Within r²SCAN, MgZrO3 in R-3 is found to have an ε_inf of 3.86, an ionic dielectric constant of 11.4, an index of refraction (n) of 1.96, a birefringence of 0.157, a below-gap reflectance of 0.106 and a clamped-ion polarisability of 6.76 Å³ per formula unit. C2CaO6V in R-3 was studied in r2SCAN+U and HSE06, where its ε_inf equals 2.89, its ionic dielectric constant equals 3.86, its index of refraction (n) equals 1.70, its birefringence equals 0.206, its below-gap reflectance equals 0.067 and its clamped-ion polarisability equals 10.1 Å³ per formula unit. Within r²SCAN, Al4CaO8Sr in Imm2 is found to have an ε_inf of 2.84, an ionic dielectric constant of 8.07, an index of refraction (n) of 1.69, a birefringence of 0.018, a below-gap reflectance of 0.065 and a clamped-ion polarisability of 16.2 Å³ per formula unit. Within HSE06, cesium metavanadate (CsVO3) in Pbcm is found to have an ε_inf of 2.97, an index of refraction (n) of 1.72, a birefringence of 0.059, a below-gap reflectance of 0.071 and a clamped-ion polarisability of 9.20 Å³ per formula unit. Within r2SCAN and HSE06, plutonium trichloride (PuCl3) in P63/m is found to have an ε_inf of 3.75, an index of refraction (n) of 1.94, a birefringence of 0.097, a below-gap reflectance of 0.102 and a clamped-ion polarisability of 11.6 Å³ per formula unit. Within HSE06, Mg2Mn3O8 in C2/m is found to have an ε_inf of 5.02, an index of refraction (n) of 2.24, a birefringence of 0.504, a below-gap reflectance of 0.146 and a clamped-ion polarisability of 18.0 Å³ per formula unit. rubidium tetrafluoroferrate(III) (RbFeF4) in P4/mbm was studied in r2SCAN+U and HSE06 (remark: has imaginary modes), where its ε_inf equals 2.30, its index of refraction (n) equals 1.52, its birefringence equals 0.001, its below-gap reflectance equals 0.042, its clamped-ion polarisability equals 6.70 Å³ per formula unit and its highest polar longitudinal optical phonon frequency equals 621 cm^-1. SrC2O2N2 in R3c was studied in r²SCAN, where its ε_inf equals 3.01, its ionic dielectric constant equals 5.87, its index of refraction (n) equals 1.73, its birefringence equals 0.297, its below-gap reflectance equals 0.072 and its clamped-ion polarisability equals 8.21 Å³ per formula unit. Within r2SCAN+U and HSE06, GaNiO4Zn in C2/c is found to have an ε_inf of 4.79, an ionic dielectric constant of 5.33, an index of refraction (n) of 2.19, a birefringence of 0.209, a below-gap reflectance of 0.139 and a clamped-ion polarisability of 9.42 Å³ per formula unit. Dy2Se3 in Pnma was studied in r²SCAN, where its ε_inf equals 8.53, its ionic dielectric constant equals 9.67, its index of refraction (n) equals 2.92, its birefringence equals 0.105, its below-gap reflectance equals 0.240 and its clamped-ion polarisability equals 20.8 Å³ per formula unit. O8Se2VY in Aem2 was studied in HSE06, where its ε_inf equals 4.27, its index of refraction (n) equals 2.07, its birefringence equals 0.459, its below-gap reflectance equals 0.121 and its clamped-ion polarisability equals 19.2 Å³ per formula unit. Within HSE06, O5RuSr2 in Pnma is found to have an ε_inf of 5.28, an index of refraction (n) of 2.30, a birefringence of 0.064, a below-gap reflectance of 0.155 and a clamped-ion polarisability of 14.9 Å³ per formula unit.